DFT results

Formula  Symmetry  Case  Method  Remark  Result
AgCu5  P-62m  on the lattice of AgZn5  HSE06 hybrid DFT  -  electronic DOS in a window of about ±0.2 eV centered on the Fermi energy 0.246 states/eV per atom
ZnSiPAs  I212121  -  PET-OMat-S+D3(BJ) (machine-learned potential)  -  mean atomic volume 20.0 Å³/atom
SrCu2Sn2  C2/m  -  WC  -  lowest zone-center optical phonon frequency (negative if imaginary) 92.58 cm-1
NaAlSe2  C2/c  +0.8% biaxial strain in the (001) plane  HSE06 hybrid DFT  without LO-TO splitting  highest-frequency Γ mode without LO–TO splitting 429 cm-1
Ga5P3As2  I-4m2  -  r2SCAN meta-GGA  -  calculated density 4.630 g cm⁻³; average nearest-neighbour interatomic distance 2.386 Å; a-axis lattice constant 3.917 Å; c 27.66 Å; mean distance d_avg of the 4 nearest atoms from the Ga site 2.398 Å
TiIrRuAl6  P4mm  -  DFT (PBEsol)  -  heat of formation -0.40 eV per atom
ordered In0.25Ga0.25Al0.5Sb  Pmm2  -  B3PW91  -  calculated direct band gap 1.499 eV
ScTl2InCl6  R3  -  DFT (PBEsol)  -  mean atomic volume 30.5 Å³/atom
Sb3GaSe2S2Te2  Cm  -  rVV10  -  mean atomic volume 28.7 Å³/atom
Al3B2As5  Imm2  +3% biaxial strain in the (100) plane, other dimensions held  HSE06 hybrid DFT  without LO-TO splitting  highest-frequency Γ mode without LO–TO splitting 578 cm-1
TaPd  P4/mmm  -  DFT (PBEsol)  -  lowest zone-center optical phonon frequency (negative if imaginary) 130.2 cm-1; basal-plane resistivity due to electron-phonon scattering at 300 K 13.83 μΩ cm; c-axis electron-phonon resistivity at 300 K 12.00 μΩ cm; dimensionless electron–phonon coupling λ_el-ph 0.479; electronic mean free path ℓ at 300 K 6.065 nm
Mo3PtSe8  R-3  -  r2SCAN meta-GGA  -  lowest zone-center optical phonon frequency (negative if imaginary) 95.34 cm-1